Calculated properties

Al2BiSbTe4 (space group P2/m) (at 3 GPa) was studied in r2SCAN meta-GGA, where its lowest ω_opt(Γ) (< 0 if imaginary) equals -28.97 cm⁻¹.